First-principles data

When a surface Ir atom (bonded to 9 Ir, and to Mo of the adsorbate; level with the adsorbate-free surface's top heavy atom; one of 2 alike) beside reacted Mo(CO)6 (split into C4MoO4 (on Ir) and 2 × CO (on Ir)) on clean Ir(111) (surface coverage 0.98 nm⁻²) is calculated with r2SCAN+rVV10 (remark: other products may be lower), the lower end of the Ir–Ir bond-length range is 2.68 angstrom, the upper end of the Ir–Ir bond-length range is 2.75 angstrom and the Ir(surface)-Mo(adsorbate) bond distance is 2.85 angstrom.